Simulation summary

## monoclinic Cd3ZnTe3Se (Cm, #8)
PBEsol results
mean nearest-neighbour (NN) distance of tellurium for a coordination number of 4: 2.752 Å
mean nearest-neighbour (NN) distance of selenium for a coordination number of 4: 2.604 Å

## monoclinic ordered CdTe0.75Se0.25 (Cm, #8)
HSE06 results
mean nearest-neighbour (NN) distance of tellurium for a coordination number of 4: 2.829 Å

## monoclinic Au3In3S3Te2Se (Cm, #8)
PBEsol results
mean nearest-neighbour (NN) distance of tellurium for a coordination number of 4: 2.659 Å
mean nearest-neighbour (NN) distance of selenium for a coordination number of 4: 2.522 Å

## Mg4ZnSTeSe3 (P1)
r2SCAN results
mean nearest-neighbour (NN) distance of tellurium for a coordination number of 4: 2.755 Å

## monoclinic MgAg2SnTeSe3 (Cm, #8)
HSE06 results
mean nearest-neighbour (NN) distance of tellurium for a coordination number of 4: 2.781 Å
mean nearest-neighbour (NN) distance of selenium for a coordination number of 4: 2.626 Å

## monoclinic Cu2Ga2TeS3 (C2, #5)
r2SCAN results
mean nearest-neighbour (NN) distance of tellurium for a coordination number of 4: 2.563 Å
mean nearest-neighbour (NN) distance of sulfur for a coordination number of 4: 2.318 Å

## triclinic Cu4Ge2Te3Se3 (P1, #1)
r2SCAN results
mean nearest-neighbour (NN) distance of tellurium for a coordination number of 4: 2.602 Å

## Ag2HgGeTeSSe2 (P1)
PBEsol results
mean nearest-neighbour (NN) distance of tellurium for a coordination number of 4: 2.715 Å

## Zn8S6TeSe (Pm)
PBEsol results
mean nearest-neighbour (NN) distance of tellurium for a coordination number of 4: 2.535 Å
mean nearest-neighbour (NN) distance of selenium for a coordination number of 4: 2.414 Å

## monoclinic ordered Sc2Te2.75Se0.25 (C2, #5)
HSE06 results
mean nearest-neighbour (NN) distance of tellurium for a coordination number of 4: 2.921 Å
mean nearest-neighbour (NN) distance of selenium for a coordination number of 4: 2.745 Å

## monoclinic Pd3Te3Se (Cm, #8)
r2SCAN results
mean nearest-neighbour (NN) distance of tellurium for a coordination number of 4: 2.761 Å
mean nearest-neighbour (NN) distance of selenium for a coordination number of 4: 2.601 Å

## monoclinic Ag2HgGeTe2S2 (C2, #5)
r2SCAN results
mean nearest-neighbour (NN) distance of tellurium for a coordination number of 4: 2.745 Å
mean nearest-neighbour (NN) distance of sulfur for a coordination number of 4: 2.535 Å

## Cu2In2TeSeS2 (P1)
PBEsol results
mean nearest-neighbour (NN) distance of tellurium for a coordination number of 4: 2.669 Å

## monoclinic Mg4SnTe4Se (Cm, #8)
HSE06 results
mean nearest-neighbour (NN) distance of tellurium for a coordination number of 4: 2.843 Å
mean nearest-neighbour (NN) distance of selenium for a coordination number of 4: 2.745 Å

## MgAg2SnTe3Se (Cm)
HSE06 results
mean nearest-neighbour (NN) distance of tellurium for a coordination number of 4: 2.795 Å
mean nearest-neighbour (NN) distance of selenium for a coordination number of 4: 2.633 Å

## Cd2Hg3Se2TeS2 (Pm)
PBEsol results
mean nearest-neighbour (NN) distance of tellurium for a coordination number of 4: 2.780 Å
mean nearest-neighbour (NN) distance of sulfur for a coordination number of 4: 2.570 Å